At the r²SCAN+rVV10 level, tetragonal Pt4SSe3 [No. 121] (remark: doubtful: it includes the strain energy of another functional's geometry) shows a mixing energy relative to PtS and PtSe in the P42/mmc structure of 14.69 meV per atom.